Crystal & Symmetry & System & Functional & Result \\
\hline
Fe$_2$NiGa & I4/mmm, tetragonal & - & r2SCAN & average DOS within approximately ±0.2 eV of the Fermi level 0.844 states/eV per atom; Fermi velocity averaged over the Fermi surface 3.152 10⁵ m/s; spin polarization around the Fermi energy -63.96 %; maximum site-projected spin moment 2.622 Bohr magnetons \\
Zr$_2$WTiTe$_8$ & P$\bar{1}$, triclinic & - & HSE06 & average DOS within approximately ±0.4 eV of the Fermi level 0.426 states/eV per atom \\
Cu$_7$In & Fm$\bar{3}$m, cubic & Mn$_\text{Cu}$ (next to 10 Cu and 2 In), 1 in 28 & r2SCAN & energy of substitution 0.04 eV \\
ZrNb$_2$MoN$_4$ & P3m1, trigonal & - & PET-MAD-S 1.6 (machine-learned potential) & elastic tensor component C$_{44}$ 147.5 GPa; Poisson's ratio ν$_H$ in the Hill approximation 0.237; aggregate compressional wave velocity V$_P$ 7.448 km s⁻¹; S-wave velocity of the polycrystalline material 4.373 km s⁻¹; Debye temperature Θ$_D$ from the average sound velocity 652.7 K \\
HfAg4Zn5 & P4/mmm & (110) surface, 6.5 Å film & HSE06 & calculated band gap 0.00 eV \\
Cd$_2$ZnTe$_3$ & C2, monoclinic & (100) face, 13.5 Å film & HISS+SOC & calculated minimum vertical band gap 2.201 eV \\
CoNiCu$_5$ & C2/c, monoclinic & - & HSE06 & net spin moment 0.41 μB/atom \\
V$_3$Mo$_4$ & R$\bar{3}$, rhombohedral & Cr$_\text{Mo}$ (next to 2 Mo and 6 V), 1 in 16 & SevenNet-l3i5 (machine-learned potential) & energy of substitution 0.00 eV \\